We ran r²SCAN on Ga9 Ni11 (space group P4/m) and found that its shear modulus is 44 GPa and its Young's modulus is 122 GPa.

When Al2 Mn3 Si4 (space group C222) is calculated with r²SCAN, the formation energy is -0.2 eV/atom.

We ran r²SCAN on Co2 Ga1 Ge1 Mn4 (space group C2) (remark: the magnetic order is undecided) and found that its net magnetic moment is 2.1 μB/atom.

Experiment gives AgGaTe2 (I-42d) a band gap of 1.32 eV (chalcopyrite, 300 K). We ran HSE on chalcopyrite silver gallium ditelluride and found that its computed least direct gap is 1.24 eV.

When B1 Si3 V5 (space group P6$_{3}$/mcm) is calculated with r²SCAN, the net magnetic moment is 0.0 μB/atom.

We ran r²SCAN on NiPo (space group P63/mmc) and found that its net magnetic moment is 0.0 μB/atom.

When NaNbS2 (space group P63/mmc) is calculated with HSE, the computed band gap is 1.1 eV.

When K2Pt3S4 (space group Fmmm) is calculated with r²SCAN, the volume is 24 Å³/atom.

When Lu1 Ni1 Si1 (space group Pnma) is calculated with r²SCAN, the shear modulus is 76.5 GPa and the Young's modulus is 192 GPa.

We ran r²SCAN on Be11 Ni2 Ti5 (space group R-3m) and found that its density is 3.93 g/cm³, its cohesive energy is 4.42 eV/atom and its states at Fermi level is 0.67 per eV per atom.

When Ba1 Ca1 Mg1 Se1 Te2 (space group Cmcm) is calculated with r²SCAN, the net magnetic moment is 0.0 μB/atom.

We ran DD-r2SCANH on N6 P2 Si1 Ti1 (space group C2/c) and found that its computed band gap is 2.7 eV.

We ran DD-r2SCANH with spin-orbit coupling on Au2 Cs3 N12 Rb3 (space group C2/m) and found that its computed band gap is 1.8 eV.

When F6 Li2 Th1 (space group I4/m) is calculated with HSE, the computed band gap is 9.4 eV.

When Al2 Mg1 O6 Ti1 (space group R3) is calculated with DD-RSH-CAM, the computed band gap is 7.1 eV.

When NaLi2ScBi2 (space group P-3m1) is calculated with r²SCAN, the formation energy is -0.7 eV/atom.